compound	space group	system	method	remark	result
the aqueous cleavage of the Si-C bond of Si(OH)3-CH2F (a cluster model of a low-k film, as made or after a plasma) by water	-	3 further explicit waters, in pure water, associative path	PBE0-D3(BJ)/SMD//B3LYP-D4	this method missed its lab check	Gibbs free energy of activation ΔG‡ at 25 °C for the greatest climb from the reactants or any previously reached minimum 175.5 kJ/mol; base-10 logarithm of the per-bond Eyring rate (s⁻¹) in neat water at 25 °C -18.0
reaction Al(Me-amd)(C2H5)* → Al(Me-amd)* + C2H5* on Al-terminated NiAl(100)	-	Me-amd: N,N'-dimethylacetamidinate	rev-vdW-DF2	the barrier may be too low, as DFT didn't follow the whole path	d_TS(Al-C), breaking bond 2.70 angstrom; abs(ν_imag) at the TS, rigid slab 59 cm^-1; q_Bader(ads) at the TS -2.65 e; zero-point energy correction to the forward activation energy -0.05 eV
interstitial hydrogen near the interface between Si3N4 and Si(111)	-	2.4 Å into Si from interface 1, 1 Si bonds at q = +1, 1 Si bonds at q = -1	HSE	one site in one model; a metastable level; this method missed its lab check; includes rebonding	ε_vert(-1→0) − E_V(Si) 0.34 eV; reorganization energy in the final charge state, q = -1 → 0 0.58 eV; configuration-coordinate difference ΔQ between the 0 and -1 charge states 5.6 amu^½ Å
gas-phase abstraction pathway from Ga(C2H5)3 + Br to Ga(C2H4)(C2H5)2 + HBr	-	-	transition-state theory with Eckart tunneling on r2SCAN-D4//ωB97X-D3(BJ)	the pair may be trapped as a complex	log₁₀ of the second-order rate constant (cm³ molecule⁻¹ s⁻¹) in the infinite-pressure limit at 100 °C -9.7; log₁₀ of the second-order rate constant (cm³ molecule⁻¹ s⁻¹) in the infinite-pressure limit at 200 °C -9.9; log₁₀ of the second-order rate constant (cm³ molecule⁻¹ s⁻¹) in the infinite-pressure limit at 300 °C -10.1; log₁₀ of the second-order rate constant (cm³ molecule⁻¹ s⁻¹) in the infinite-pressure limit at 400 °C -10.3
monoclinic HfO2	P21/c	Si on Hf's site next to interstitial Cu, charge 0, spin 1/2, about C1 symmetry, nucleus: O with 1 Cu at 2.08 Å and 3 Hf at 2.11 to 2.17 Å, 2.08 Å from the atom with the most spin	PBEsol on HSE06 geometries	the sign means little, as η is near 1	¹⁷O quadrupole coupling constant -2.07 MHz
bare Ag(111) surface	-	ordered monolayer of the carboxylic acid C7H6O2 (R-COOH → RCOO* + ½ H2, R = phenyl), grafting density 3.97 molecules/nm², 2 per simulation cell	rev-vdW-DF2	-	average number of molecule–surface bonds 2.5 per molecule; mean molecule–substrate oxygen–silver bond distance 2.31 angstrom
single F-for-O substitution in an amorphous oxide with cation composition In:Ga:Zn = 1:4:1	-	O site, originally CN = 3 with r(O–Ga) = 1.82, 1.83 Å and r(O–Zn) = 2.02 Å	HSE06 (relaxed in HSE06)	a learned potential made the glass; not checked against measurements; one site in one model; one of its charges may have a lower form; the ion has left its site, so it's more like an interstitial near a neutral vacancy; it settled at another place or with other bonds; includes a lasting rearrangement of the glass	transition level (+/−) below E_c -0.49 eV
CHC(O)CC(O)O* → CHC(O)CCO* + O* on Ir(100)	-	-	rev-vdW-DF2	this method missed its lab check	E_a from the adsorbed reactant 0.61 eV
amorphous In-Ga-Zn oxide (In:Ga:Zn = 1:1:4)	-	O atom (bonded to 1 In and 3 Zn; 3.42 Å from the defect) at interstitial H (charge -1; as a hydroxyl; nearest metals Zn at 2.5 Å, Zn at 2.5 Å, Zn at 2.5 Å, Zn at 2.8 Å and Ga at 3.2 Å)	LAK on r2SCAN geometries	such values missed their lab check; a learned potential made the glass; it may ionize in a larger cell; metals trap two of the electrons, and in HSE06 such forms are almost never as stable as charge +1	electric quadrupole coupling constant C_Q of the O-17 nucleus -2.02 MHz
InP	F-43m	ordered alloy with Bi on 1 of 8 P sites, neutral In8P7Bi cell of symmetry F-43m, in shear on (111) along [11-2], other stresses relaxed	r²SCAN	-	E_strain at shear strain γ = 35% 152.3 meV/atom; E_strain at shear strain γ = 38.5% 172.0 meV/atom; E_strain at shear strain γ = 42% 192.2 meV/atom
amorphous phase of In-Ga-Zn-O with 3:1:2 cation stoichiometry	-	In atom (bonded to 6 O; 3.92 Å from the defect) (the higher in shift of 2 such) at interstitial H (charge -1; as H on metal; nearest metals Zn at 1.7 Å, In at 1.9 Å, In at 2.2 Å, In at 2.8 Å and In at 3.2 Å)	r²SCAN	not checked against measurements; a learned potential made the glass; usually not the lowest form at this charge; without the cell's charged background, about 0.2 eV higher per unit of positive charge; with the core hole its sign may differ	In 1s binding energy shift without final-state effects, relative to the In average in the defect-free film 0.28 eV; initial-state In 1s core-level binding energy shift relative to the same atom in the defect-free structure 0.28 eV
titanium tantalum nitride TiTaN2	I4_1/amd	interstitial oxygen atom, p(O2) = 1 bar, compound formation neglected	RPBE on rescaled r2SCAN geometries	not checked against measurements; the real crystal is probably full of vacancies, unlike this ideal one	base-10 logarithm of the solid solubility of oxygen at 100 °C in atoms per matrix atom -24.7; base-10 logarithm of the solid solubility of oxygen at 400 °C in atoms per matrix atom -16.0; base-10 logarithm of the solid solubility of oxygen at 800 °C in atoms per matrix atom -11.9
a regular Hf-O bond near the interface of orthorhombic Hf0.5Zr0.5O2(100) on amorphous Al2O3	-	0.0 Å into the amorphous Al2O3 from interface 1, total charge 0, reaction: among the atoms of Hf-O + H2, a step that breaks Hf-O and H-H and forms Zr-H, Al-H and O-H	r²SCAN	one path at one site in one model; a more direct path may be much lower; more than one step, with one saddle converged; not checked against measurements	forward reaction barrier 1.98 eV; reverse activation energy 1.32 eV
H-terminated Si(110) (apart from the reaction site)	-	band of the Si-H stretch of SiH bonded to Ge and two Si (one mode per cell) beside the reacting site before the step BH3(g) → BH2* + H* (at two bonded surface atoms (bare Ge and bare Ge)), cell area 1.3 nm²	GGA-PBEsol	-	average length of the stretching bonds 1.513 angstrom
MIM capacitor of t-phase (P42/nmc) HfO2 (100) with its N-terminated TiN(111) top and bottom electrodes shorted	-	8 cation planes, same lattice as the polar phase, pseudocubic indices, fourfold axis parallel to the film plane along the polar phase's long axis, rock-salt TiN electrodes strained onto the film, abrupt monodomain	RPBE on r2SCAN+rVV10 geometries	not checked against measurements; an electrode reconstructed	electric field across the film thickness (magnitude) 0.3 MV/cm
amorphous phase of In-Ga-Zn-O with 10:1:1 cation stoichiometry	-	Ga atom (neighbours O at 1.85, 1.89 and 1.92 Å; H at 1.56 Å; nearest metal In at 3.05 Å; 1.56 Å from the defect) at an O vacancy holding one H (charge 0; as H on metal; the missing O was bonded to 2 In and 1 Ga; nearest metals In at 2.1 Å, Ga at 2.2 Å, In at 2.4 Å, Zn at 3.8 Å and In at 3.9 Å)	r²SCAN	a learned potential made the glass; it may ionize in a larger cell; this form is never the stable one in HSE06	s-orbital spin population in the atom's PAW sphere 0.005 electrons; atomic p spin population (PAW sphere) 0.007 electrons; on-site d spin population (PAW sphere) 0.003 electrons